Simulation summary

* SrIn2S4 [I422]: RPA@r²SCAN formation energy -1.30 eV/atom
* Sr₃Ca₃Ag₄Zn₂ [C2/m, no. 12]: DFT (r2SCAN) mean distance from Ca to its 8 nearest neighbours 3.280 Å, mean distance from Sr to its 8 nearest neighbours 3.280 Å
* SrTiPd₂Al [I-4m2, no. 119], using the SrScPd₂Al cell parameters: DFT (PBEsol) density of states within about 0.2 eV of the Fermi level 1.234 states/eV per atom, Drude plasma energy (mean over directions) 2.748 eV, Drude plasma energy (in the basal plane) 3.120 eV, Drude plasma energy (along c) 1.785 eV, resistivity times mean free path, ρλ (mean over directions) 15.59 10⁻¹⁶ Ω m², resistivity times mean free path, ρλ (in the basal plane) 12.43 10⁻¹⁶ Ω m²
* ordered Ga₀.₅Al₀.₅N [P4/mmm, no. 123], at 12 gigapascals: hybrid DFT (HSE06) calculated band gap 2.91 eV
* Al₄P₃N [R3m, no. 160]: DFT (PBEsol) transverse speed of sound in a polycrystal 4.194 km/s, elastic Debye temperature 534.7 K
* BaCa₂I₅Br [Cm, no. 8]: r²SCAN+D4 mean electronic relative permittivity 3.297, long-wavelength refractive index (mean over directions) 1.816
* CrGe (chromium monogermanide) [P2₁3, no. 198], ε_biax = +1% in the (001) plane: DFT (r2SCAN) net magnetic moment 0.99 μB/atom
* Y₂TaNbSe₈ [C2, no. 5]: hybrid DFT (HSE06) volume 24.7 Å³/atom
* LiNi4Sb [F-43m]: DFT (PBEsol) lowest optical phonon at the zone centre (negative if imaginary) -26.81 cm⁻¹
* Al₆GaP₃As₄ [R3m, no. 160]: DFT (r2SCAN) volume 21.8 Å³/atom
* Pd₅Ag₂Cu [I4/mmm, no. 139]: hybrid DFT (HSE06) formation energy -0.10 eV/atom
* Hg₂ZnSeTe₂ [Imm2, no. 44], [100] axis strained uniaxially by -3.6%: SOGGA11 lowest optical phonon at the zone centre (negative if imaginary) -31.48 cm⁻¹
* NiTi [P21/m]: DFT (r2SCAN) shortest distance from Ti to its first shell of neighbours 2.518 Å, longest distance from Ti to its first shell of neighbours 2.580 Å
* WAl [P4/nmm, no. 129]: DFT (PBEsol) resistivity times mean free path, ρλ (along c) 25.56 10⁻¹⁶ Ω m²
* ordered Ge₀.₅Si₁.₅C₃ [Cm, no. 8], at 15 gigapascals: r²SCAN+SOC volume 9.2 Å³/atom
* SrO₄ (strontium superoxide) [C2/c, no. 15]: DFT (r2SCAN) density of states within about 0.2 eV of the Fermi level 1.018 states/eV per atom
* SrYAl2Ga2 [Imm2]: vdW-DF2 volume 22.9 Å³/atom
* Sb₂ZrO₅ [Cmc2₁, no. 36]: DFT (r2SCAN) volume 15.3 Å³/atom
* AlB₂P₂As [Imm2, no. 44], at 2.5 gigapascals: N12 volume 14.3 Å³/atom
* BaHfAs₂ [R-3m, no. 166]: AM05 density of states within about 0.2 eV of the Fermi level 0.185 states/eV per atom, mean Fermi velocity 5.519 10⁵ m/s
* chalcopyrite-type zinc silicon phosphide: WC calculated band gap 1.20 eV; vs expt.: band gap 2.13 eV (77 K, pseudodirect, possibly indirect or defect-related; E perpendicular to c, absorption)
* Ir2SbAsSe2 [P21], -2.25% uniaxial strain along [001]: DFT (r2SCAN) calculated band gap 1.26 eV
* Ag₂Se (silver selenide) [P-3m1, no. 164]: hybrid DFT (HSE06) calculated band gap 0.00 eV; vs expt.: Ag2Se (P212121): band gap 0.07 eV (approximate)
* BSCl [P2₁/m, no. 11]: rev-vdW-DF2 volume 18.4 Å³/atom